4H-SiC, Mg incorporated on the Si sublattice paired with a Si-on-C antisite defect, 4H polytype, charge +3, spin 1/2, on the quasi-cubic site of C and the quasi-cubic site of Si, about Cs symmetry, nucleus: Si with 4 C at 1.86 to 1.89 Å, 2.86 Å from the atom with the most spin, mean of 3 alike / DD-PBE0 on HSE06 geometries (remark: the isotropic part lacks core polarization) / isotropic hyperfine constant a(²⁹Si): -20.9 MHz / ²⁹Si dipolar hyperfine coupling T (A∥ = a$_{iso}$ + 2T): -1.99 MHz
diamond cubic Si (Fd-3m), Bi on Si's site next to S on Si's site, charge 0, spin 1/2, about Cs symmetry, nucleus: Si with 1 S at 2.30 Å and 3 Si at 2.33 to 2.36 Å, 4.0 Å from the atom with the most spin / r²SCAN on HSE06 geometries (remark: probably depends on the cell's size; the isotropic part lacks core polarization) / isotropic hyperfine constant a(²⁹Si): -24.1 MHz / ²⁹Si dipolar hyperfine coupling T (A∥ = a$_{iso}$ + 2T): -8.57 MHz